reaction Ir(EtCp)(chd)* → Ir(chd)* + (EtCp)* on Ir(211) precovered with 1.6 (EtCp) per nm², 1.82 nm² cell, chd: 1,3-cyclohexadiene
functional: harmonic transition-state theory on optB88-vdW//rev-vdW-DF2
remark: the same calculation in rev-vdW-DF2 missed its lab check on clean surfaces' barriers; the barrier may be far too high, as the path may not begin at the reactant's lowest pose; may be too fast, as any rise to the separated fragments isn't counted
log10 of the reactive sticking coefficient at 300 °C, neglecting site blocking by the layer: 0.0

reaction O2* → 2 O* on Ru(10-15) precovered with 2.2 tmm per nm², 1.35 nm² cell, tmm: trimethylenemethane
functional: harmonic transition-state theory on RPBE//rev-vdW-DF2
remark: counts from the reactant's rearranged layer; the search may have missed a lower arrangement of the layer; any barrier to entering the layer is left out; no saddle was found on the path
log10 of the reactive sticking coefficient at 300 °C, neglecting site blocking by the layer: 0.0

MoO2(acac)2* → MoO(acac)2* + O* on Mo(110) with 4.6 H/nm² preadsorbed, 1.75 nm² cell, acac: acetylacetonate
functional: harmonic transition-state theory on r2SCAN+rVV10//rev-vdW-DF2
remark: the same calculation in rev-vdW-DF2 missed its lab check on clean surfaces' barriers; may be too fast, as any rise to the separated fragments isn't counted
log10 of the reactive sticking coefficient at 300 °C, neglecting site blocking by the layer: 0.0

dissociation of adsorbed CH3OH into adsorbed CH3O and H on the Rh(211) surface precovered with 1.7 MeCp ligands per nm², surface cell area 1.78 nm²
functional: harmonic transition-state theory on optB88-vdW//rev-vdW-DF2
remark: the same calculation in rev-vdW-DF2 missed its lab check on clean surfaces' barriers; the layer has a lower arrangement that the search missed; any barrier to entering the layer is left out
log10 of the reactive sticking coefficient at 300 °C, neglecting site blocking by the layer: -0.3